With LDA on r²SCAN+rVV10 geometries, we obtain for a shorted capacitor of polar (Pca21) Hf0.5Zr0.5O2 (001) between W(110) electrodes (8 cation planes thick, ordered alloy, bcc W strained to fit the film, abrupt single-domain model, polarization counted from cubic fluorite, with 1/2 O added and 1/2 H added for each outermost cation at its top interface, at the bottom electrode) (remark: the same calculation in r2SCAN+rVV10 missed its lab check; includes any change in the interface's bonding) a ferroelectric modulation of the electron barrier height (polarisation away from minus towards the electrode) of -0.44 eV.
With RPBE on r²SCAN+rVV10 geometries, we obtain for a shorted capacitor of polar (Pca21) Hf0.5Zr0.5O2 (001) between Si-ended CoSi2(001) electrodes (8 cation planes thick, ordered alloy, fluorite-type CoSi2 strained to fit the film, abrupt single-domain model, polarization counted from cubic fluorite, with 1/2 O removed for each outermost cation at its top interface, at the bottom electrode) (remark: the same calculation in r2SCAN+rVV10 missed its lab check; the electrode is strained by up to 5.1%; includes any change in the interface's bonding) a ferroelectric modulation of the electron barrier height (polarisation away from minus towards the electrode) of -0.11 eV.